Rh4Zn3Bi (I4/mmm) by PET-MAD-S 1.6 (machine-learned potential) → ΔE_f -0.3 eV atom⁻¹
BaMnOsO6 (P-31c) by TASK → maximum local spin moment 3.087 Bohr magnetons
Rb2SBr4 (I4/mmm) by DFT (LDA) → effective mass of electrons 0.70 m_0
CoAg2AuIn2 (P3m1) by MS-PBEl → calculated E_gap 0.0 eV